First-principles data

Calculations on Rb2Sn2PSb [P3m1, No. 156] with r2SCAN yield a wavenumber of the lowest-lying optical phonon at the Brillouin zone centre (negative if imaginary) of 36.17 1/cm.
With LDA (VWN), we obtain for CaHf2Pt2 [I4/mmm, No. 139] a computed band gap of 0.00 eV.
With WC, we obtain for Ni2AuCu3 [P4/mmm, No. 123] (remark: doubtful: the average over energy may be far from the value at the Fermi level itself, and can even change the other way) a density of states within about 0.2 eV of the Fermi energy of 0.711 states/eV per atom.
Calculations on KHTe [P21/m] with HSE06 yield a computed direct band gap of 3.382 eV and a hole effective mass (harmonic mean over directions) of 0.776 m_0.